Task: estimate the CAM-B3LYP result for ordered Cd<sub>0.6</sub>Hg<sub>0.4</sub>S [R3m] (-1% strain applied along the [0001] axis).
Answer: volume 26 Å³/atom

Q: What does GGA-PBEsol give for NaBeP [P4/nmm]?
A: The volume is 16 Å³/atom.

Task: estimate the SevenNet-l3i5 (machine-learned potential) result for CaLaPdZn<sub>2</sub> [Imm2] (+2.4% equibiaxial strain in (100)).
Answer: volume 24 Å³/atom

Task: estimate the WC result for ordered Ba<sub>0.5</sub>Sr<sub>0.5</sub>Mo<sub>0.5</sub>W<sub>0.5</sub>O<sub>4</sub> [I-4m2].
Answer: volume 18 Å³/atom

Task: estimate the HSE result for Mg6AlIn [P4/mmm].
Answer: volume 22 Å³/atom

Q: What does PET-MAD-S 1.6+D3(BJ) (machine-learned potential) give for ordered In<sub>0.5</sub>Ga<sub>0.5</sub>S<sub>0.25</sub>Te<sub>0.75</sub> [Pm]?
A: The volume is 31 Å³/atom.

Task: estimate the GGA-PBEsol result for SrCr<sub>2</sub>C<sub>2</sub> [I4/mmm].
Answer: volume 14 Å³/atom

Q: What does r²SCAN give for CsYRuH<sub>6</sub> [F-43m]?
A: The volume is 13 Å³/atom.

Q: What does r2SCAN+D3(BJ)-ATM give for monoclinic copper germanium sulfide [Cc] (+1.5% equibiaxial strain in (001))?
A: The volume is 18 Å³/atom.

Task: estimate the r²SCAN result for tetragonal Co<sub>2</sub>TbB<sub>2</sub> [I4/mmm] (remark: not the ground state).
Answer: volume 12 Å³/atom

Q: What does HSE give for ordered V<sub>3</sub>Sn<sub>0.5</sub>Ge<sub>0.5</sub> [Pm-3]?
A: The volume is 14 Å³/atom.

Task: estimate the HSE result for YAgSe<sub>2</sub> [C2/m].
Answer: volume 26 Å³/atom

Task: estimate the LDA result for Cd<sub>2</sub>Si<sub>2</sub>P<sub>3</sub>Bi [C2].
Answer: volume 23 Å³/atom

Q: What does rev-vdW-DF2 give for ordered Hf<sub>0.5</sub>Ti<sub>0.5</sub>SiS<sub>4</sub> [I-4m2] (-1.5% strain applied along the [100] axis)?
A: The volume is 20 Å³/atom.

Q: What does r²SCAN give for ZrSc<sub>2</sub>Pt<sub>3</sub>Pd<sub>3</sub>In<sub>3</sub> [Imm2]?
A: The volume is 18 Å³/atom.

Q: What does HSE give for Rh<sub>5</sub>Ge<sub>3</sub> [Cmmm]?
A: The volume is 14 Å³/atom.